GGA-PBEsol predicts that tetragonal NiAg3 (P4/mmm) ([110] axis strained by -1.5%, remaining dimensions unchanged) has a Fermi-surface average of v_F of 5.494 10⁵ m/s, a ΔE vs. the undeformed cell of 1.967 meV/atom and a uniaxial stress (tension positive) of -2.774 GPa.
r²SCAN gives orthorhombic MgSnSiO5 (Amm2) ([001] axis strained uniaxially by +2.4%) a longest Si bond length in the first coordination shell of 1.948 Å and a strain averaged over the two transverse directions of -0.882 %.
GGA-PBE gives cubic Mg4Se3S (Pm-3m) ([001], [110] shear strain component = +1.2%) a minimum optical phonon frequency ω_min at the Γ point (imaginary modes negative) of 80.49 cm-1, an ε_∞ (isotropic average) of 6.248 and a mean long-wavelength refractive index of 2.500.
HSE06 gives cubic lanthanum platinum bismuthide (F-43m) (lattice parameters set to LuPtBi values) a calculated minimum direct band gap of 0.813 eV.
GGA-PBE predicts that Sb2FeGaO6 (R3) (-4.5% biaxial strain in the (0001) plane, other dimensions held) has a net magnetic moment μ of 0.50 Bohr magnetons per atom.
PET-OMat-S (machine-learned potential) gives orthorhombic MoAl (Cmmm) ([100] axis strained by +4.5%, remaining dimensions unchanged) (remark: without LO-TO splitting) a highest-frequency Γ mode without LO–TO splitting of 323 cm-1.
LDA gives β-GaSe (P63/mmc) a Hill shear modulus of 18.55 GPa, a Hill Young's modulus E_H of 46.68 GPa and a total-energy difference E − E_P-6m2 of 0.53 meV/atom.
r2SCAN+D4 gives monoclinic MgZnO2 (C2/m) a V/N of 9.4 Å^3/atom.